At the r²SCAN level, the F_{i}–Zr_{In} center in bixbyite In2O3 (charge 0, on the In site with 6 O at 2.13 to 2.23 Å) (remark: such values missed their lab check, which had only other elements) shows a mean initial-state In 3d binding energy shift of 2 atoms at 2.9 Å from the defect centre, relative to the pristine crystal of 0.04 eV, an initial-state chemical shift of the indium 3d binding energy for one atom 3.1 Å from the centre of the defect, referenced to the perfect lattice of 0.15 eV, an initial-state chemical shift of the indium 3d binding energy for one atom 3.9 Å from the centre of the defect, referenced to the perfect lattice of -0.17 eV, an initial-state chemical shift of the indium 3d binding energy for one atom 4.2 Å from the centre of the defect, referenced to the perfect lattice of 0.16 eV and an initial-state chemical shift of the indium 3d binding energy for one atom 5.3 Å from the centre of the defect, referenced to the perfect lattice of -0.20 eV.